| compound | case | theory | remark | log10 of the rate constant of crossing the barrier in s⁻¹ (from the adsorbed state, 300 °C) | log10 of the rate constant of crossing the barrier in s⁻¹ (from the adsorbed state, 400 °C) |
|---|---|---|---|---|---|
| α-cristobalite SiO2(101) slab with 4.9 single Si–OH groups per square nanometer of surface | reaction Ta-O-H* + GaMe3 → Ta-O-GaMe2* + CH4 (next cycle's ligand exchange; following O-H* + TaCl5 → O-TaCl4* + HCl and then O-TaCl4* + H2O → O-TaCl3(OH)* + HCl and then O-TaCl3(OH)* + H2O → O-TaCl2(OH)2* + HCl and then O-TaCl2(OH)2* + H2O → O-TaCl(OH)3* + HCl and then O-TaCl(OH)3* + H2O → O-Ta(OH)4* + HCl; the grafted Ta is bonded to one O and one OH of the surface), 1.63 nm² supercell | transition-state theory on rev-vdW-DF2//r²SCAN+rVV10 | r2SCAN+rVV10 missed its lab check on barriers; other bonds change too | 7.1 | 7.8 |